Computed values

With r2SCAN, we obtain for chalcopyrite InGaP2 (I-42d) a density of 4.48 g/cm^3, an energy relative to competing phases of 12 meV atom⁻¹ and a cohesion energy of 3.44 eV/atom.